Computed values

- Rb3Tb3NpS8 in R-3m: r²SCAN+rVV10 sizes of spin moments without 4f moments (with spin-orbit coupling, Np) 2.81 μB
- FeSbO₄ in #119: r²SCAN+U mean electron mass 0.58 electron masses
- Hf₂RhCu in #123: r2SCAN shear modulus 47.5 GPa, Young's modulus 130 GPa, Poisson ratio 0.37, density 12.8 g/cm³, hydrostatic bulk modulus 165 GPa, universal anisotropy index 0.50
- Ca₂LaZn₂ in #127: r2SCAN states at the Fermi level per eV per atom of its element (Ca 3d) 0.53, states at the Fermi level per eV per atom of its element (La 5d) 1.24, states at the Fermi level per eV per atom of its element (La 4f) 0.16, states at the Fermi level per eV per atom of its element (Zn 3d) 0.007
- AlNpO3 in R-3c: HSE06 calculated band gap 2.87 eV
- Rh₂SeSCl₂ in #8: r²SCAN+rVV10 electron mass (at 8° from c) 0.34 m_e, electron mass (along b) 0.89 m_e, electron mass (at 8° from the normal to the bc plane) 2.0 m_e
- CsLiZn2H6 in C2/c: r2SCAN mean Bader charge (Cs) 0.85 e, mean Bader charge (Li) 0.87 e, mean Bader charge (Zn) 0.71 e, mean Bader charge (H) -0.52 e
- Sn₄(PO₄)₃ in #173: r2SCAN mean Bader charge (Sn) 1.63 e, mean Bader charge (P) 3.87 e, mean Bader charge (O) -1.51 e